DFT results

We ran DFT-PBEsol on Ni2CuAl in I4/mmm (+1% biaxial strain in the (001) plane, other dimensions held) (remark: without LO-TO splitting) and found that its highest zone-center phonon is 323 cm-1.
We ran HSE06+D3(BJ) on NbWS3Se in P3m1 (remark: without LO-TO splitting) and found that its highest zone-center phonon is 445 cm-1.
When MnFe2Ni in I4/mmm (+2% biaxial strain in the (001) plane, other dimensions held) is calculated with DFT-r2SCAN (remark: doubtful: it relaxed to a cell whose proportions differ from the given one's by over 8%; without LO-TO splitting), the highest zone-center phonon is 285 cm-1.
When La6InAgZn4 in I4/mmm (-1.2% uniaxial strain along [001]) is calculated with DFT-PBEsol (remark: without LO-TO splitting), the highest zone-center phonon is 139 cm-1.
When KSrBi in F-43m is calculated with DFT-PBEsol (remark: without LO-TO splitting), the highest zone-center phonon is 124 cm-1.
When GaSbAs2 in R-3m is calculated with PET-MAD-S 1.6 (machine-learned potential) (remark: without LO-TO splitting), the highest zone-center phonon is 170 cm-1.
We ran PET-OMat-S (machine-learned potential) on filled beta-cristobalite-type CsTaN2 in Fd-3m (remark: without LO-TO splitting) and found that its highest zone-center phonon is 1097 cm-1.
We ran DFT-PBEsol on Mn5Pb in Cmmm (remark: without LO-TO splitting) and found that its highest zone-center phonon is 296 cm-1.
We ran DFT-PBEsol on SrCd2Bi2 in P-3m1 (remark: without LO-TO splitting) and found that its highest zone-center phonon is 118 cm-1.
We ran DFT-r2SCAN on Zn4LaCd in P4/mmm (remark: without LO-TO splitting) and found that its highest zone-center phonon is 150 cm-1.
When BaIrSiO6 in P312 is calculated with DFT-r2SCAN (remark: without LO-TO splitting), the highest zone-center phonon is 750 cm-1.
When Cr7Ir in I4/mmm is calculated with PET-OMat-S (machine-learned potential) (remark: without LO-TO splitting), the highest zone-center phonon is 311 cm-1.
We ran DFT-HSE06 on Rb2V2Br5Cl in Amm2 (remark: not the ground state; without LO-TO splitting) and found that its highest zone-center phonon is 290 cm-1.
When Al3B3P4As2 in P3m1 is calculated with PET-OMAD-S (machine-learned potential) (remark: without LO-TO splitting), the highest zone-center phonon is 739 cm-1.
When beta-Mg2P2O7 in C2/m is calculated with DFT-PBEsol (remark: without LO-TO splitting), the highest zone-center phonon is 1111 cm-1.
When LaAsS2 in Cm is calculated with DFT-PBEsol (remark: without LO-TO splitting), the highest zone-center phonon is 349 cm-1.